DFT results

Compound; Space group; System; Method; Theoretical minimum direct band gap [eV]; measured
scandium gallium nitride (Sc3GaN4); Pmmm, No. 47; ε_biax = +1.6% in the (010) plane; HLE17; 0.935; -
zinc-blende MgSe; F-43m; +2.4% biaxial strain in the (111) plane, other dimensions held; PBEsol+D3(BJ); 2.365; unstrained MgSe (zinc blende, F-43m): band gap 4.05 eV (300 K)
K3VO4; I-42m; +1% biaxial strain in the (001) plane; LC-ωPBE; 10.69; -
lithium cadmium gallium selenide (LiCd2GaSe4); I-4, No. 82; -; DD-r2SCANH; 2.691; -